1. ScHfCuZn (F-43m): r2SCAN meta-GGA mean atomic volume 17.4 Å³ per atom